Calculated properties

1. the gas-phase dissociative ionization e⁻ + Rh(CO)(NH3) → Rh(CO)⁺ + NH3 + 2 e⁻: CCSD(T)//ωB97X-D3(BJ) (remark: not checked against measurements) 0 K thermochemical threshold energy 9.29 eV
2. CH3N adsorbed on Al/Sc-terminated Al3Sc(111): r2SCAN+rVV10//rev-vdW-DF2 (remark: the same calculation in rev-vdW-DF2 missed its lab check) ΔE_f (vs. CH4(g), NH3(g), H2(g)) -0.22 eV
3. monoclinic (P21/c) ZrO2 with Al on 12.5% of the cation sites and F on 6.25% of the anion sites, stress-free, one quasi-random Zr28Al4O60F4 cell: HSE06 on r2SCAN+rVV10 geometries (remark: not checked against measurements; the polar phase is strongly distorted; a more distorted form of the stress-free polar phase is lower) highest occupied level relative to that of the polar Pca2_1 phase, aligned at the anions 0.05 eV, ΔE_CBM vs polar Pca21 phase (anion alignment) -0.21 eV
4. gas-phase ion-pair formation e⁻ + BMe(NEt2) → B(NEt2)⁺ + CH3⁻ + e⁻: r2SCAN-D4//ωB97X-D3(BJ) (remark: not checked against measurements) 0 K thermochemical threshold energy 10.74 eV
5. a free-standing (10-10) film of 6 cation layers cut from wurtzite (P63mc) GaN, 2×1 cell, with 3 HF taken up on each face per 33 Å² cell: r2SCAN+rVV10 (remark: not checked against measurements) mean F–cation distance for F atoms bonded to 1 cation at the surface 1.79 Å, average Bader charge of surface F bonded to 1 cation -0.74 e, mean Bader charge on FH at the surface with no bonds to cations -0.01 e, average surface M–N_4c bond length 1.94 Å, Bader partial charge averaged over surface nitrogen atoms bridging 4 cations -1.62 e, average bond length of surface NH bridging 3 metal atoms 1.94 Å
6. amorphous InGaO_x (In/Ga = 2/1), In atom (bonded to 6 O; 3.49 Å from the defect) at interstitial H (charge -1; as a hydroxyl; nearest metals Ga at 2.4 Å, In at 2.5 Å, Ga at 2.6 Å, In at 2.6 Å and In at 2.7 Å): r²SCAN (remark: such values missed their lab check, which had only other elements; a learned potential made the glass; metals trap two of the electrons, and in HSE06 such forms are almost never as stable as charge +1) QCC C_Q for In-115 -225 MHz, asymmetry η_Q of the quadrupole coupling tensor 0.87
7. the reaction MoH* → Mo* + H* on Mo(111): r2SCAN+rVV10//rev-vdW-DF2 (remark: this method puts whole depositions too far uphill) ΔE_r (each adsorbed species calculated separately) 0.08 eV
8. titanium disilicide (space group Fddd), substitutional silver impurity at the titanium site: RPBE on r2SCAN geometries (remark: not checked against measurements) Ag impurity formation energy, referenced to bulk Ag and bulk Ti 3.40 eV